DFT results

EAM (force field) gives the (110) surface plane of tetragonal Ta3W5 intermetallic (P4/mmm) (d_slab = 6.8 Å) a surface energy σ of 2.28 J m-2.
hybrid DFT (HSE06) gives a neutral Te vacancy (site 3 of 3) in MgZn2Te3 (Cmc21) (24-atom cell) a mean radial displacement of the defect's first coordination shell (positive outward) of -0.232 Å and a largest host-atom relaxation distance of 0.953 Å.
r²SCAN+rVV10+SOC predicts that a cadmium dopant on an indium site (CdIn) (next to 3 Ag and 9 In) in trigonal Ag3In4Sn intermetallic (P3m1) (1-in-16 replacement) (remark: doubtful) has a density of electronic states g(E) within roughly 0.4 eV on either side of the Fermi level of 0.352 states/eV per atom.
DFT (r2SCAN) gives a neutral sulfur vacancy (VS) (site 1 of 3) in a sheet of TaWS3Se (relative to the pure elements, supercell of 36 atoms) an E_f of 3.65 eV.
DFT (PBEsol) predicts that hexagonal VNbCSn(11-20) surface (P-6m2) (d_slab = 7.9 Å) has a work function Φ of 4.00 eV.
PET-MAD-S 1.6 (machine-learned potential) predicts that monoclinic indium gallium phosphide In2Ga3P5 (C2) has a modulus of rigidity (Hill average) of 41.49 GPa, a Hill-averaged Young's modulus of 104.5 GPa, a VRH Poisson's ratio of 0.260 and an empirical Vickers hardness estimate of 6.265 GPa.
HISS predicts that monoclinic In4GaPSb4(010) surface (Cm) (d_slab = 4.5 Å) has a calculated direct band gap of 2.128 eV.
HSE12s gives a two-dimensional crystal of triclinic magnesium bismuth fluoride MgBi2F12 (P-1) (2 layers thick) a VBM depth below vacuum of 12.85 eV.
DFT (PBEsol) gives a nickel dopant on a platinum site (NiPt) (site 1 of 3) in tetragonal lanthanum platinum aluminum silicide La2Pt4Al3Si (P-4m2) (1-in-16 replacement) a density of electronic states g(E) within roughly 0.4 eV on either side of the Fermi level of 0.619 states/eV per atom.
DFT (PBEsol) gives rhombohedral Ba2PrSbO6(10-10) surface (R-3) (d_slab = 3.5 Å) an electron affinity of 3.12 eV.
DFT (r2SCAN) gives Hg substituting for Au (site 2 of 2) in Ba6IrPtAu2 (R3) (12.5% Hg) a lattice parameter along the a axis of 8.032 Å, a cell parameter along the c axis of 21.97 Å, a mean distance between the dopant and its 6 nearest neighbours of 3.446 Å and a relative change in volume per atom of 0.637 %.
DFT (PBEsol) gives the (110) surface plane of tetragonal MoCu5 intermetallic (P4/mmm) (d_slab = 5.4 Å) a surface energy σ of 2.22 J m-2.
hybrid DFT (HSE06) predicts that a silver dopant on a ruthenium site (AgRu) (site 11 of 11) in trigonal Ru11Rh3 intermetallic (P3m1) (dopant: Ag, 9.09%) has a density of electronic states g(E) within roughly 0.4 eV on either side of the Fermi level of 0.687 states/eV per atom.
DFT (PBEsol) gives Mn3Si (Pmmn) (remark: doubtful) an enthalpy of formation of -0.32 eV per atom. Measurements on Mn3Si (Fm-3m) find a formation enthalpy of -137 kJ/mol (298 K).
DFT (PBEsol) gives the (110) surface plane of cubic MnAl intermetallic (Pm-3m) (d_slab = 6.2 Å) a surface energy σ of 2.04 J m-2.
DFT-LDA gives Ti3Si (Cmcm) (remark: doubtful: the cell's symmetry or starting geometry may have kept it from a lower structure) a density of electronic states g(E) within roughly 0.4 eV on either side of the Fermi level of 1.045 states/eV per atom.
DFT (PBEsol) gives neutral cobalt on the selenium site (CoSe) (next to 2 Co, 1 Cu and 1 Pd) in rhombohedral cobalt palladium copper selenide Co3Pd2CuSe8 (R3m) (28 atoms per supercell) a mean radial displacement of the defect's first coordination shell (positive outward) of -0.002 Å and a largest host-atom relaxation distance of 0.059 Å.
DFT (r2SCAN) predicts that TaMoIr2 (P4/mmm) has a lattice parameter along the a axis of 3.961 Å and a cell parameter along the c axis of 3.893 Å.
DFT (r2SCAN) gives a neutral W vacancy in NbWMoCo5 (Amm2) (32-atom cell) (remark: doubtful) a density of electronic states g(E) within roughly 0.4 eV on either side of the Fermi level of 0.857 states/eV per atom, a spin polarization P close to the Fermi level of -16.60 %, a net magnetic moment of the simulation cell (spin only) of 20.05 Bohr magnetons and a highest spin magnetic moment among all atomic sites of 1.772 Bohr magnetons.
DFT (r2SCAN) predicts that a neutral arsenic vacancy (VAs) (site 2 of 3) in tetragonal lanthanum ruthenium platinum arsenide La2RuPt3As4 (P-4m2) (30 atoms per supercell) has a mean radial displacement of the defect's first coordination shell (positive outward) of 0.052 Å and a largest host-atom relaxation distance of 0.157 Å.
PET-MAD-S 1.6 (machine-learned potential) gives the (10-10) surface of Mg5Y (R32) (6.4 Å film) a surface energy σ of 0.68 J m-2.
r²SCAN-L gives tetragonal silver gold gallium selenide AgAuGa2Se4 (I-4) a calculated E_gap (HOMO-LUMO) of 0.087 eV.
MS0 gives a lead dopant on a molybdenum site (PbMo) in B2 MoW (dopant: Pb, 6.25%) a density of electronic states g(E) within roughly 0.4 eV on either side of the Fermi level of 0.472 states/eV per atom.
DFT (r2SCAN) predicts that Mn substituting for Ag (next to 7 Ag and 3 Te) in RbAg3Te2 (P-1) (1 in 18) (remark: doubtful: the moment doesn't fit the electron count, so bands are partly filled on this k-mesh) has a net magnetic moment of the simulation cell (spin only) of 4.25 Bohr magnetons and a highest spin magnetic moment among all atomic sites of 4.189 Bohr magnetons.
vdW-DF2 gives triclinic niobium oxide NbO2(100) surface (P-1) (d_slab = 8.3 Å) a work function Φ of 4.56 eV.
AM05 gives a neutral Sb vacancy in HfNi6Sb (P4/mmm) (32-atom cell) a density of electronic states g(E) within roughly 0.4 eV on either side of the Fermi level of 0.821 states/eV per atom.
Stillinger-Weber (force field) gives monoclinic Hg2Zn4S2Te3Se (Cm) a modulus of rigidity (Hill average) of 25.70 GPa, a Hill-averaged Young's modulus of 68.75 GPa, a highest Gamma-point phonon wavenumber of the calculated cell of 407.0 cm^-1, an energy relative to the composition-weighted average of HgZn2SSe2 and HgZn2STe2 in their P3m1 forms of 4.24 meV per atom, a VRH Poisson's ratio of 0.338 and a longitudinal sound velocity vl (polycrystalline) of 4.072 km/s.
PBEsol+D3 gives Se substituting for S in BaS2 (C2/c) (1 in 16) (remark: doubtful: it includes the strain energy of another functional's geometry) a substitution energy E_sub of 0.55 eV.
HISS gives monoclinic lithium iron aluminum oxide LiFeAl2O6(010) surface (C2/m) (d_slab = 8.4 Å) (remark: not the ground state) a magnetization M of 0.30 Bohr magnetons per atom.
DFT (r2SCAN) gives a neutral copper vacancy (Vac(Cu)) in A-site-ordered perovskite YV4Cu3O12 (40 atoms per supercell) (remark: doubtful) a density of electronic states g(E) within roughly 0.4 eV on either side of the Fermi level of 0.285 states/eV per atom, a spin polarization P close to the Fermi level of 96.75 %, a net magnetic moment of the simulation cell (spin only) of 3 Bohr magnetons and a highest spin magnetic moment among all atomic sites of 0.771 Bohr magnetons.
DFT (PBEsol) predicts that In3Al2N2P3 (Imm2) has a calculated direct band gap of 0.300 eV.
r²SCAN+SOC gives BaCaZn (P4/nmm) (remark: doubtful: it includes the strain energy of another functional's geometry) an enthalpy of formation of -0.14 eV per atom.